Simulation summary

compound	symmetry	case	theory	remark	result
Pt2S2SeTe	No. 6	[010]–[100] shear strain: +0.75%	rVV10	without LO-TO splitting	highest-frequency Γ mode without LO–TO splitting 277 cm⁻¹
Ga2BP3	No. 119	cell parameters taken from Al2BP3	mBJ	-	directionally averaged hole effective mass (harmonic mean) 0.303 m_0